{"compound": "H elimination from adsorbed Ru(dmbd)(CO)3, Ru(dmbd)(CO)3* → Ru(CH3C(CH)C(CH2)CH3)(CO)3* + H*, on Ru(10-15) at a CO precoverage of 5.9 nm⁻²", "system": "1.69 nm² cell, dmbd: 2,3-dimethylbutadiene", "method": "harmonic transition-state theory on r2SCAN+rVV10//rev-vdW-DF2", "remark": "the same calculation in rev-vdW-DF2 missed its lab check on clean surfaces' barriers; any barrier to entering the layer is left out; may be too fast, as any rise to the separated fragments isn't counted", "log₁₀ of the reaction probability per gas-surface collision at 300 °C, without blocking by the layer": 0.0}
{"compound": "the reaction CH3CH(CH3)OH* → CH3C(CH3)OH* + H* on Mo(110) precovered with 2.3 acac per nm²", "system": "1.75 nm² cell, acac: acetylacetonate", "method": "harmonic transition-state theory on RPBE//rev-vdW-DF2", "remark": "the layer has a lower arrangement that the search missed; the barrier may be too high, as the path starts above the reactants' lowest state; may be too fast, as any rise to the separated fragments isn't counted", "log₁₀ of the reaction probability per gas-surface collision at 300 °C, without blocking by the layer": -22.5}